Formula & Space group & Functional & Crystal density [g/cc] & Energy above the convex hull of competing phases [meV atom⁻¹] & D(EF) [per eV per atom] \\
\hline
La5AlS4 & I4/m & PBEsol & 5.48 & 93 & 0.44 \\